Simulation summary

Ba<sub>4</sub>Ga<sub>5</sub>InSi<sub>2</sub> (space group Imm2, #44) by DFT (r2SCAN) (remark: doubtful: the cell and its end members may not have kept one structure) -> excess enthalpy over a mechanical mixture of P-6m2 Ba<sub>2</sub>Ga<sub>3</sub>Si and P-6m2 Ba<sub>2</sub>In<sub>3</sub>Si 8.457 meV atom⁻¹